[r2SCAN] GaSb (F-43m), under a constant hydrostatic pressure of 4 GPa, in tension along [100], other stresses relaxed, stress and strain counted from the hydrostatic state: d_min(Ga–Sb) at peak stress (neighbor pairs of the unstrained lattice) = 2.74 Å, max. Ga-Sb interatomic distance at max. stress (zero-strain neighbor list) = 2.74 Å